Simulation summary

DD-RSH-CAM predicts that La on the Al site (La_Al) in zinc-blende aluminum phosphide (space group F-43m) (remark: this charge state isn't settled) has a nearest-neighbour distance d_NN of La (neighbour: P), charge +2 of 2.79 Å, an off-center distance of the La dopant, charge state +2 of 1.02 Å, a nearest-neighbour distance d_NN of La (neighbour: P), charge +1 of 2.72 Å, an off-center distance of the La dopant, charge state +1 of 0.79 Å, a nearest-neighbour distance d_NN of La (neighbour: P), charge 0 of 2.70 Å and an off-center distance of the La dopant, charge state 0 of 0.72 Å.